Simulation summary

We ran PBEsol on HSE06 geometries on a F atom occupying an O lattice site (FO) in alpha-alumina (charge 0, spin 1/2, about C2 symmetry, nucleus: Al with 6 O at 1.86 to 1.99 Å, 3.51 Å from the atom with the most spin, mean of 2 alike) (remark: this charge is never the stable one) and found that its aluminum-27 nuclear quadrupole coupling eQV_zz/h is 2.02 MHz and its spin density integrated over the atom's Voronoi cell is 0.005 electrons. We ran PBEsol on HSE06 geometries on an As atom occupying a N lattice site (AsN) in AlN (aluminum nitride) (charge +3, spin 1/2, about C1 symmetry, nucleus: Al with 3 N at 1.82 to 1.85 Å and 1 As at 2.51 Å, 2.51 Å from the atom with the most spin) and found that its aluminum-27 nuclear quadrupole coupling eQV_zz/h is 20.0 MHz and its spin density integrated over the atom's Voronoi cell is 0.050 electrons.